Computed values

r2SCAN meta-GGA run on In3N (R3m) finished: crystal density = 6.95 g/cm³, E_coh = 2.96 eV/atom, density of states at the Fermi level = 0.30 per eV per atom
r2SCAN meta-GGA run on IrAuO4 (R-3m, rhombohedral) finished: crystal density = 9.63 g/cm³, energy relative to the most stable decomposition products = 55 meV atom⁻¹, E_coh = 4.13 eV/atom, density of states at the Fermi level = 0.32 per eV per atom